Calculated properties

Task: estimate the r²SCAN+rVV10 result for a (0 0 1) slab of CaFe2O4-type BaLa$_2$O$_4$.
Answer: surface energy per unit area 0.83 J m⁻²

Task: estimate the r²SCAN+U result for a (1 1 $\bar{1}$) slab of monoclinic NiTeO$_4$ [P2$_1$/c].
Answer: surface energy per unit area 1.07 J m⁻²